Relaxed structures from a DFT study of Mn on Ga's site at the extrinsic stacking fault on (0001) in GaN (P63mc)

They can include metastable forms and reference structures, such as a clean host or a free molecule. Learned potentials proposed many of the starting structures, and made any amorphous part.

A guest at one site (Ga131MnN132, charge -1, net moment 5 μB), relaxed in r2SCAN:
264
Lattice="9.551 -5.5143 0 0 11.0286 0 0 0 28.5262" pbc="T T T"
N 4.775 -2.757 1.938
N 7.959 -2.757 1.939
N 0 0 1.939
N 3.183 0 1.939
N 6.367 0 1.939
N 1.591 2.757 1.939
N 4.776 2.757 1.938
N 7.959 2.757 1.939
N 0 5.514 1.938
N 3.183 5.514 1.939
N 6.367 5.514 1.939
N 1.592 8.271 1.939
Ga 6.366 -3.676 2.587
Ga 1.591 -0.919 2.59
Ga 4.776 -0.92 2.589
Ga 7.959 -0.919 2.589
Ga 0 1.837 2.59
Ga 3.184 1.838 2.587
Ga 6.367 1.838 2.589
Ga 1.591 4.596 2.589
Ga 4.775 4.595 2.589
Ga 7.959 4.595 2.59
Ga 0 7.351 2.587
Ga 3.184 7.352 2.589
N 6.365 -3.675 4.529
N 1.592 -0.919 4.532
N 4.777 -0.92 4.531
N 7.959 -0.917 4.531
N 0 1.838 4.532
N 3.185 1.839 4.529
N 6.366 1.837 4.531
N 1.591 4.597 4.531
N 4.774 4.594 4.531
N 7.959 4.595 4.532
N 0 7.35 4.529
N 3.185 7.352 4.531
Ga 4.775 -2.757 5.186
Ga 7.957 -2.757 5.181
Ga 0 0 5.193
Ga 3.185 0.001 5.181
Ga 6.367 0 5.185
Ga 1.593 2.758 5.181
Ga 4.776 2.757 5.186
Ga 7.959 2.755 5.181
Ga 0 5.514 5.186
Ga 3.183 5.514 5.185
Ga 6.366 5.515 5.181
Ga 1.591 8.269 5.181
N 4.772 -2.756 7.129
N 7.951 -2.754 7.118
N 0 0 7.131
N 3.19 0.005 7.117
N 6.367 0 7.127
N 7.96 2.749 7.118
N 1.599 2.761 7.117
N 4.778 2.759 7.129
N 0 5.511 7.129
N 3.183 5.514 7.127
N 6.36 5.519 7.118
N 1.591 8.263 7.117
Ga 6.368 -3.677 7.777
Ga 1.601 -0.924 7.784
Ga 4.774 -0.917 7.781
Ga 7.958 -0.921 7.781
Ga 0 1.848 7.784
Ga 3.183 1.838 7.777
Ga 6.37 1.838 7.781
Ga 1.593 4.593 7.781
Ga 4.776 4.598 7.781
Ga 7.95 4.59 7.784
Ga 0 7.353 7.777
Ga 3.181 7.352 7.781
N 6.367 -3.676 9.724
N 1.682 -0.972 9.688
N 4.793 -0.921 9.727
N 7.952 -0.903 9.727
N 3.184 1.838 9.724
N 6.356 1.824 9.727
N 0 1.943 9.688
N 7.868 4.543 9.688
N 1.599 4.611 9.727
N 4.758 4.593 9.727
N 3.194 7.338 9.727
N 0 7.352 9.724
Ga 4.776 -2.758 10.36
Ga 7.967 -2.754 10.358
Mn 0 0 10.381
Ga 3.182 -0.009 10.358
Ga 6.367 0 10.368
Ga 1.583 2.76 10.358
Ga 4.774 2.756 10.36
Ga 7.952 2.763 10.358
Ga 0 5.515 10.36
Ga 3.183 5.514 10.368
Ga 6.368 5.506 10.358
Ga 1.598 8.277 10.358
N 4.773 -2.756 12.321
N 7.955 -2.756 12.324
N 3.186 0.003 12.324
N 6.367 0 12.327
N 1.595 2.758 12.324
N 4.777 2.758 12.321
N 7.96 2.753 12.324
N 0 5.512 12.321
N 3.183 5.514 12.327
N 6.364 5.517 12.324
N 1.591 8.267 12.324
N 0 0 12.445
Ga 7.965 -4.599 12.968
Ga 3.178 -1.835 12.953
Ga 6.367 -1.84 12.957
Ga 1.585 0.915 12.968
Ga 4.774 0.92 12.957
Ga 7.96 0.92 12.957
Ga 0 3.671 12.953
Ga 3.184 3.674 12.957
Ga 6.372 3.679 12.953
Ga 1.59 6.434 12.957
Ga 4.777 6.434 12.957
Ga 0 9.198 12.968
N 7.947 -4.588 14.941
N 3.181 -1.837 14.918
N 6.363 -1.837 14.92
N 1.604 0.926 14.941
N 4.778 0.922 14.92
N 7.96 0.915 14.92
N 0 3.674 14.918
N 3.187 3.677 14.92
N 6.369 3.677 14.918
N 1.59 6.429 14.92
N 4.772 6.436 14.92
N 0 9.176 14.941
Ga 6.362 -3.673 15.56
Ga 1.588 -0.917 15.553
Ga 4.772 -0.917 15.55
Ga 7.958 -0.923 15.55
Ga 0 1.834 15.553
Ga 3.188 1.841 15.56
Ga 6.37 1.839 15.55
Ga 1.592 4.592 15.55
Ga 4.778 4.597 15.55
Ga 7.962 4.597 15.553
Ga 0 7.346 15.56
Ga 3.18 7.354 15.55
N 6.362 -3.674 17.521
N 1.592 -0.92 17.518
N 4.774 -0.918 17.512
N 7.958 -0.921 17.512
N 0 1.839 17.518
N 3.188 1.841 17.521
N 6.369 1.838 17.512
N 1.592 4.594 17.512
N 4.776 4.596 17.512
N 7.958 4.595 17.518
N 0 7.347 17.521
N 3.182 7.353 17.512
Ga 6.367 0 18.147
Ga 3.183 5.514 18.147
Ga 4.772 -2.755 18.151
Ga 7.958 -2.758 18.15
Ga 0 0 18.15
Ga 3.183 0.001 18.15
Ga 1.592 2.756 18.15
Ga 4.779 2.759 18.151
Ga 7.96 2.757 18.15
Ga 0 5.51 18.151
Ga 6.367 5.515 18.15
Ga 1.59 8.271 18.15
N 4.774 -2.756 20.107
N 7.958 -2.757 20.107
N 0 0 20.107
N 3.184 0 20.107
N 6.367 0 20.104
N 1.592 2.757 20.107
N 4.777 2.758 20.107
N 7.959 2.757 20.107
N 0 5.512 20.107
N 3.183 5.514 20.104
N 6.367 5.514 20.107
N 1.591 8.271 20.107
Ga 6.366 -3.676 20.741
Ga 1.592 -0.919 20.741
Ga 4.775 -0.919 20.741
Ga 7.958 -0.92 20.741
Ga 0 1.838 20.741
Ga 3.184 1.838 20.741
Ga 6.368 1.838 20.741
Ga 1.592 4.595 20.741
Ga 4.775 4.596 20.741
Ga 7.959 4.595 20.741
Ga 0 7.351 20.741
Ga 3.183 7.352 20.741
N 6.367 -3.676 22.695
N 1.592 -0.919 22.695
N 4.775 -0.919 22.695
N 7.959 -0.919 22.695
N 0 1.838 22.695
N 3.184 1.838 22.695
N 6.367 1.838 22.695
N 1.592 4.595 22.695
N 4.775 4.595 22.695
N 7.959 4.595 22.695
N 0 7.352 22.695
N 3.183 7.352 22.695
Ga 4.775 -2.757 23.333
Ga 7.959 -2.757 23.333
Ga 0 0 23.333
Ga 3.183 0 23.333
Ga 6.367 0 23.334
Ga 1.592 2.757 23.333
Ga 4.775 2.757 23.333
Ga 7.959 2.757 23.333
Ga 0 5.514 23.333
Ga 3.183 5.514 23.334
Ga 6.367 5.514 23.333
Ga 1.591 8.271 23.333
N 4.775 -2.757 25.284
N 7.959 -2.757 25.284
N 0 0 25.284
N 3.183 0 25.284
N 6.367 0 25.284
N 1.592 2.757 25.284
N 4.775 2.757 25.284
N 7.959 2.757 25.284
N 0 5.514 25.284
N 3.183 5.514 25.284
N 6.367 5.514 25.284
N 1.591 8.271 25.284
Ga 6.367 -3.676 25.927
Ga 1.591 -0.919 25.927
Ga 4.775 -0.919 25.926
Ga 7.959 -0.919 25.926
Ga 0 1.838 25.927
Ga 3.183 1.838 25.927
Ga 6.367 1.838 25.926
Ga 1.592 4.595 25.926
Ga 4.775 4.595 25.926
Ga 7.959 4.595 25.927
Ga 0 7.352 25.927
Ga 3.183 7.352 25.926
N 6.367 -3.676 27.874
N 1.592 -0.919 27.874
N 4.775 -0.919 27.874
N 7.959 -0.919 27.874
N 0 1.838 27.874
N 3.183 1.838 27.874
N 6.367 1.838 27.874
N 1.592 4.595 27.874
N 4.775 4.595 27.874
N 7.959 4.595 27.874
N 0 7.352 27.874
N 3.183 7.352 27.874
Ga 4.775 -2.757 28.52
Ga 7.959 -2.757 28.521
Ga 0 0 28.521
Ga 3.183 0 28.521
Ga 6.367 0 28.52
Ga 1.591 2.757 28.521
Ga 4.775 2.757 28.52
Ga 7.959 2.757 28.521
Ga 0 5.514 28.52
Ga 3.183 5.514 28.52
Ga 6.367 5.514 28.521
Ga 1.592 8.271 28.521

A guest at one site (Ga131MnN132, charge -1, net moment 5 μB), relaxed in r2SCAN:
264
Lattice="9.551 -5.5143 0 0 11.0286 0 0 0 28.5262" pbc="T T T"
N 4.776 -2.758 1.946
N 7.96 -2.758 1.945
N 0 0 1.944
N 3.184 -0.001 1.945
N 6.368 0 1.946
N 1.592 2.757 1.945
N 4.776 2.757 1.946
N 7.959 2.757 1.945
N 0 5.514 1.946
N 3.184 5.514 1.946
N 6.368 5.514 1.945
N 1.592 8.271 1.945
Ga 6.368 -3.677 2.584
Ga 1.592 -0.919 2.583
Ga 4.776 -0.919 2.584
Ga 7.96 -0.92 2.584
Ga 0 1.837 2.583
Ga 3.184 1.838 2.584
Ga 6.368 1.838 2.584
Ga 1.592 4.595 2.584
Ga 4.776 4.595 2.584
Ga 7.96 4.595 2.583
Ga 0 7.352 2.584
Ga 3.184 7.352 2.584
N 6.368 -3.677 4.535
N 1.592 -0.919 4.535
N 4.776 -0.919 4.535
N 7.96 -0.919 4.535
N 0 1.838 4.535
N 3.184 1.838 4.535
N 6.368 1.838 4.535
N 1.592 4.595 4.535
N 4.776 4.595 4.535
N 7.96 4.595 4.535
N 0 7.352 4.535
N 3.184 7.352 4.535
Ga 4.776 -2.758 5.178
Ga 7.96 -2.758 5.178
Ga 0 0 5.177
Ga 3.184 -0.001 5.178
Ga 6.368 0 5.178
Ga 1.592 2.757 5.178
Ga 4.776 2.757 5.178
Ga 7.959 2.757 5.178
Ga 0 5.514 5.178
Ga 3.184 5.514 5.178
Ga 6.368 5.514 5.178
Ga 1.592 8.271 5.178
N 4.776 -2.758 7.126
N 7.96 -2.757 7.126
N 0 0 7.126
N 3.184 -0.001 7.126
N 6.368 0 7.126
N 1.592 2.757 7.126
N 4.776 2.757 7.126
N 7.959 2.757 7.126
N 0 5.514 7.126
N 3.184 5.514 7.126
N 6.368 5.513 7.126
N 1.593 8.271 7.126
Ga 6.368 -3.677 7.771
Ga 1.592 -0.919 7.772
Ga 4.776 -0.919 7.773
Ga 7.959 -0.919 7.773
Ga 0 1.838 7.772
Ga 3.184 1.837 7.771
Ga 6.368 1.837 7.773
Ga 1.592 4.595 7.773
Ga 4.776 4.595 7.773
Ga 7.96 4.595 7.772
Ga 0 7.352 7.771
Ga 3.184 7.352 7.773
N 6.369 -3.677 9.716
N 1.592 -0.919 9.718
N 4.776 -0.92 9.719
N 7.96 -0.919 9.719
N 0 1.838 9.718
N 3.183 1.837 9.716
N 6.367 1.837 9.719
N 1.592 4.595 9.719
N 4.775 4.595 9.719
N 7.96 4.595 9.718
N 0 7.353 9.716
N 3.185 7.352 9.719
Ga 4.778 -2.759 10.365
Ga 7.96 -2.758 10.366
Ga 0 0 10.367
Ga 3.184 0 10.366
Ga 6.368 0 10.368
Ga 1.592 2.756 10.366
Ga 4.774 2.755 10.365
Ga 7.96 2.757 10.366
Ga 0 5.516 10.365
Ga 3.184 5.514 10.368
Ga 6.368 5.514 10.366
Ga 1.592 8.271 10.366
N 4.781 -2.761 12.308
N 7.96 -2.758 12.31
N 0 0 12.31
N 3.184 -0.001 12.31
N 6.368 0 12.315
N 1.592 2.757 12.31
N 4.771 2.754 12.308
N 7.959 2.757 12.31
N 0 5.52 12.308
N 3.184 5.514 12.315
N 6.368 5.513 12.31
N 1.593 8.272 12.31
Ga 7.96 -4.596 12.966
Ga 3.189 -1.841 12.958
Ga 6.37 -1.84 12.966
Ga 1.591 0.918 12.966
Ga 4.773 0.917 12.966
Ga 7.96 0.921 12.966
Ga 0 3.681 12.958
Ga 3.182 3.674 12.966
Ga 6.363 3.673 12.958
Ga 1.592 6.436 12.966
Ga 4.778 6.432 12.966
Ga 0 9.191 12.966
N 7.96 -4.596 14.906
N 3.197 -1.846 14.893
N 6.372 -1.84 14.911
N 1.591 0.918 14.906
N 4.772 0.915 14.911
N 7.958 0.923 14.911
N 0 3.69 14.893
N 3.179 3.674 14.911
N 6.355 3.669 14.893
N 1.593 6.437 14.911
N 4.779 6.43 14.911
N 0 9.191 14.906
Ga 6.374 -3.68 15.564
Ga 1.6 -0.924 15.565
Ga 4.776 -0.924 15.562
Ga 7.963 -0.917 15.562
Ga 0 1.847 15.565
Ga 3.178 1.834 15.564
Ga 6.363 1.839 15.562
Ga 1.588 4.598 15.562
Ga 4.775 4.59 15.562
Ga 7.951 4.59 15.565
Ga 0 7.359 15.564
Ga 3.188 7.354 15.562
N 6.369 -3.678 17.512
N 1.681 -0.971 17.472
N 4.794 -0.925 17.51
N 7.955 -0.901 17.51
N 3.182 1.837 17.512
N 6.354 1.824 17.51
N 0 1.94 17.472
N 7.87 4.543 17.472
N 1.597 4.613 17.51
N 4.758 4.59 17.51
N 3.197 7.339 17.51
N 0 7.354 17.512
Ga 7.97 -2.752 18.145
Mn 0 -0.001 18.15
Ga 3.183 -0.013 18.145
Ga 1.581 2.762 18.145
Ga 4.772 2.754 18.15
Ga 7.949 2.763 18.145
Ga 6.368 5.502 18.145
Ga 1.602 8.277 18.145
Ga 4.779 -2.76 18.15
Ga 6.368 -0.001 18.153
Ga 0 5.518 18.15
Ga 3.184 5.514 18.153
N 4.777 -2.759 20.108
N 7.96 -2.754 20.108
N 3.187 -0.003 20.108
N 6.368 -0.001 20.111
N 1.592 2.761 20.108
N 4.774 2.756 20.108
N 7.956 2.755 20.108
N 0 5.515 20.108
N 3.184 5.514 20.111
N 6.364 5.511 20.108
N 1.596 8.269 20.108
N 0 -0.001 20.217
Ga 6.373 -3.68 20.737
Ga 1.585 -0.916 20.749
Ga 4.775 -0.92 20.74
Ga 7.96 -0.921 20.74
Ga 0 1.83 20.749
Ga 3.179 1.835 20.737
Ga 6.368 1.839 20.74
Ga 1.591 4.594 20.74
Ga 4.777 4.595 20.74
Ga 7.966 4.599 20.749
Ga 0 7.358 20.737
Ga 3.183 7.353 20.74
N 6.368 -3.677 22.7
N 1.603 -0.926 22.719
N 4.778 -0.92 22.701
N 7.959 -0.917 22.701
N 3.183 1.837 22.7
N 6.366 1.836 22.701
N 0 1.85 22.719
N 1.592 4.597 22.701
N 4.774 4.594 22.701
N 7.948 4.588 22.719
N 0 7.353 22.7
N 3.186 7.35 22.701
Ga 4.777 -2.758 23.331
Ga 7.959 -2.755 23.336
Ga 0 0 23.317
Ga 3.186 -0.001 23.336
Ga 6.368 0 23.332
Ga 1.593 2.759 23.336
Ga 4.774 2.756 23.331
Ga 7.958 2.755 23.336
Ga 0 5.515 23.331
Ga 3.184 5.514 23.332
Ga 6.365 5.513 23.336
Ga 1.594 8.269 23.336
N 4.775 -2.757 25.291
N 7.957 -2.756 25.296
N 0 0 25.287
N 3.187 0.001 25.296
N 6.368 0 25.292
N 1.595 2.758 25.296
N 4.776 2.757 25.291
N 7.959 2.754 25.296
N 0 5.513 25.291
N 3.184 5.514 25.292
N 6.365 5.515 25.296
N 1.592 8.268 25.296
Ga 6.367 -3.676 25.926
Ga 1.591 -0.919 25.92
Ga 4.776 -0.92 25.925
Ga 7.959 -0.919 25.925
Ga 0 1.836 25.92
Ga 3.185 1.838 25.926
Ga 6.367 1.837 25.925
Ga 1.592 4.595 25.925
Ga 4.775 4.595 25.925
Ga 7.961 4.595 25.92
Ga 0 7.351 25.926
Ga 3.184 7.352 25.925
N 6.367 -3.676 27.883
N 1.592 -0.92 27.88
N 4.776 -0.92 27.882
N 7.96 -0.919 27.882
N 0 1.838 27.88
N 3.184 1.838 27.883
N 6.367 1.837 27.882
N 1.592 4.596 27.882
N 4.775 4.594 27.882
N 7.959 4.595 27.88
N 0 7.351 27.883
N 3.185 7.352 27.882
Ga 4.776 -2.758 28.518
Ga 7.96 -2.758 28.516
Ga 0 0 28.515
Ga 3.184 -0.001 28.516
Ga 6.368 0 28.518
Ga 1.592 2.757 28.516
Ga 4.776 2.757 28.518
Ga 7.959 2.757 28.516
Ga 0 5.514 28.518
Ga 3.184 5.514 28.518
Ga 6.368 5.513 28.516
Ga 1.592 8.272 28.516

A guest at one site (Ga131MnN132, charge -1, net moment 5 μB), relaxed in r2SCAN:
264
Lattice="9.551 -5.5143 0 0 11.0286 0 0 0 28.5262" pbc="T T T"
Mn 0.001 0 0.006
Ga 6.368 0 0
Ga 3.184 5.514 0
N 4.778 -2.758 1.952
N 7.96 -2.753 1.953
N 3.188 -0.002 1.953
N 6.368 0 1.957
N 1.592 2.761 1.953
N 4.775 2.756 1.952
N 7.956 2.755 1.953
N 0.001 5.516 1.952
N 3.184 5.514 1.957
N 6.365 5.512 1.953
N 1.596 8.27 1.953
N 0.001 0 2.07
Ga 6.373 -3.679 2.582
Ga 1.587 -0.916 2.596
Ga 4.775 -0.919 2.585
Ga 7.961 -0.92 2.585
Ga 0.001 1.832 2.596
Ga 3.18 1.835 2.582
Ga 6.368 1.839 2.585
Ga 1.592 4.594 2.585
Ga 4.777 4.595 2.585
Ga 7.966 4.598 2.596
Ga 0.001 7.358 2.582
Ga 3.184 7.354 2.585
N 6.369 -3.677 4.545
N 4.778 -0.92 4.546
N 7.96 -0.917 4.546
N 3.184 1.838 4.545
N 6.366 1.837 4.546
N 1.593 4.598 4.546
N 4.774 4.594 4.546
N 0.001 7.353 4.545
N 3.186 7.351 4.546
N 1.604 -0.926 4.565
N 0.001 1.852 4.565
N 7.948 4.588 4.565
Ga 4.777 -2.758 5.176
Ga 7.959 -2.755 5.181
Ga 0.001 0 5.162
Ga 3.187 -0.001 5.181
Ga 6.368 0 5.176
Ga 1.593 2.76 5.181
Ga 4.775 2.756 5.176
Ga 7.958 2.755 5.181
Ga 0.001 5.516 5.176
Ga 3.184 5.514 5.176
Ga 6.365 5.514 5.181
Ga 1.594 8.269 5.181
N 4.776 -2.757 7.136
N 7.957 -2.756 7.14
N 0.001 0 7.132
N 3.187 0.002 7.14
N 6.368 0 7.136
N 1.595 2.759 7.14
N 4.777 2.757 7.136
N 7.96 2.754 7.14
N 0.001 5.514 7.136
N 3.184 5.514 7.136
N 6.365 5.516 7.14
N 1.593 8.268 7.14
Ga 6.367 -3.676 7.771
Ga 1.591 -0.918 7.765
Ga 4.777 -0.919 7.77
Ga 7.96 -0.918 7.77
Ga 0.001 1.837 7.765
Ga 3.186 1.839 7.771
Ga 6.368 1.838 7.77
Ga 1.593 4.596 7.77
Ga 4.776 4.595 7.77
Ga 7.961 4.596 7.765
Ga 0.001 7.351 7.771
Ga 3.185 7.352 7.77
N 6.368 -3.676 9.728
N 1.593 -0.919 9.724
N 4.777 -0.92 9.727
N 7.96 -0.918 9.727
N 0.001 1.838 9.724
N 3.185 1.838 9.728
N 6.367 1.838 9.727
N 1.592 4.596 9.727
N 4.776 4.595 9.727
N 7.96 4.595 9.724
N 0.001 7.352 9.728
N 3.185 7.352 9.727
Ga 4.776 -2.757 10.361
Ga 7.961 -2.757 10.359
Ga 0.001 0 10.357
Ga 3.184 0 10.359
Ga 6.368 0 10.361
Ga 1.592 2.757 10.359
Ga 4.776 2.757 10.361
Ga 7.96 2.758 10.359
Ga 0.001 5.514 10.361
Ga 3.184 5.514 10.361
Ga 6.368 5.514 10.359
Ga 1.593 8.272 10.359
N 4.776 -2.757 12.317
N 7.96 -2.757 12.316
N 0.001 0 12.315
N 3.184 0 12.316
N 6.368 0 12.317
N 1.592 2.757 12.316
N 4.776 2.757 12.317
N 7.96 2.757 12.316
N 0.001 5.514 12.317
N 3.184 5.514 12.317
N 6.368 5.514 12.316
N 1.593 8.272 12.316
Ga 7.96 -4.595 12.955
Ga 3.184 -1.838 12.956
Ga 6.368 -1.838 12.956
Ga 1.592 0.919 12.955
Ga 4.776 0.919 12.956
Ga 7.96 0.919 12.956
Ga 0.001 3.676 12.956
Ga 3.184 3.676 12.956
Ga 6.368 3.676 12.956
Ga 1.593 6.434 12.956
Ga 4.776 6.433 12.956
Ga 0.001 9.191 12.955
N 7.96 -4.595 14.909
N 3.184 -1.838 14.909
N 6.368 -1.838 14.909
N 1.592 0.919 14.909
N 4.776 0.919 14.909
N 7.96 0.919 14.909
N 0.001 3.676 14.909
N 3.184 3.676 14.909
N 6.368 3.676 14.909
N 1.592 6.433 14.909
N 4.776 6.433 14.909
N 0.001 9.191 14.909
Ga 6.368 -3.676 15.552
Ga 1.592 -0.919 15.552
Ga 4.776 -0.919 15.552
Ga 7.96 -0.919 15.552
Ga 0.001 1.838 15.552
Ga 3.184 1.838 15.552
Ga 6.368 1.838 15.552
Ga 1.592 4.595 15.552
Ga 4.776 4.595 15.552
Ga 7.96 4.595 15.552
Ga 0.001 7.353 15.552
Ga 3.184 7.352 15.552
N 6.368 -3.676 17.502
N 1.592 -0.919 17.502
N 4.776 -0.919 17.502
N 7.96 -0.919 17.502
N 0.001 1.838 17.502
N 3.184 1.838 17.502
N 6.368 1.838 17.502
N 1.593 4.595 17.502
N 4.776 4.595 17.502
N 7.96 4.595 17.502
N 0.001 7.353 17.502
N 3.184 7.352 17.502
Ga 4.776 -2.757 18.15
Ga 4.776 2.757 18.15
Ga 0.001 5.514 18.15
Ga 7.96 -2.757 18.151
Ga 0.001 0 18.151
Ga 3.184 0 18.151
Ga 6.368 0 18.15
Ga 1.592 2.757 18.151
Ga 7.96 2.757 18.151
Ga 3.184 5.514 18.15
Ga 6.368 5.514 18.151
Ga 1.593 8.272 18.151
N 4.776 -2.757 20.094
N 7.96 -2.757 20.096
N 0.001 0 20.096
N 3.184 0 20.096
N 6.368 0 20.095
N 1.592 2.757 20.096
N 4.776 2.757 20.094
N 7.96 2.757 20.096
N 0.001 5.514 20.094
N 3.184 5.514 20.095
N 6.368 5.514 20.096
N 1.593 8.271 20.096
Ga 6.367 -3.676 20.744
Ga 1.592 -0.919 20.746
Ga 4.777 -0.92 20.745
Ga 7.96 -0.919 20.745
Ga 0.001 1.838 20.746
Ga 3.185 1.838 20.744
Ga 6.367 1.838 20.745
Ga 1.592 4.596 20.745
Ga 4.776 4.595 20.745
Ga 7.96 4.595 20.746
Ga 0.001 7.351 20.744
Ga 3.185 7.352 20.745
N 6.366 -3.675 22.685
N 1.593 -0.919 22.688
N 4.778 -0.92 22.687
N 7.96 -0.917 22.687
N 0.001 1.838 22.688
N 3.186 1.839 22.685
N 6.366 1.837 22.687
N 1.592 4.597 22.687
N 4.775 4.594 22.687
N 7.96 4.595 22.688
N 0.001 7.35 22.685
N 3.186 7.352 22.687
Ga 4.776 -2.757 23.342
Ga 7.958 -2.757 23.338
Ga 0.001 0 23.349
Ga 3.186 0.001 23.338
Ga 6.368 0 23.342
Ga 1.594 2.758 23.338
Ga 4.776 2.757 23.342
Ga 7.96 2.755 23.338
Ga 0.001 5.514 23.342
Ga 3.184 5.514 23.342
Ga 6.366 5.516 23.338
Ga 1.592 8.269 23.338
N 4.774 -2.756 25.286
N 7.952 -2.753 25.274
N 0.001 0 25.287
N 3.192 0.005 25.274
N 6.368 0 25.283
N 7.96 2.748 25.274
N 1.6 2.761 25.274
N 4.779 2.758 25.286
N 0.001 5.511 25.286
N 3.184 5.514 25.283
N 6.361 5.519 25.274
N 1.592 8.263 25.274
Ga 6.369 -3.677 25.934
Ga 1.602 -0.924 25.94
Ga 4.775 -0.917 25.938
Ga 7.959 -0.921 25.938
Ga 0.001 1.848 25.94
Ga 3.183 1.837 25.934
Ga 6.37 1.838 25.938
Ga 1.594 4.593 25.938
Ga 4.777 4.597 25.938
Ga 7.951 4.59 25.94
Ga 0.001 7.353 25.934
Ga 3.182 7.352 25.938
N 1.686 -0.973 27.844
N 0.001 1.946 27.844
N 7.867 4.541 27.844
N 6.369 -3.677 27.882
N 4.795 -0.922 27.884
N 7.953 -0.901 27.884
N 3.184 1.838 27.882
N 6.356 1.823 27.884
N 1.599 4.613 27.884
N 4.757 4.592 27.884
N 3.196 7.338 27.884
N 0.001 7.353 27.882
Ga 4.778 -2.759 28.519
Ga 7.97 -2.752 28.516
Ga 3.184 -0.011 28.516
Ga 1.583 2.762 28.516
Ga 4.774 2.756 28.519
Ga 7.951 2.763 28.516
Ga 0.001 5.517 28.519
Ga 6.369 5.503 28.516
Ga 1.602 8.277 28.516
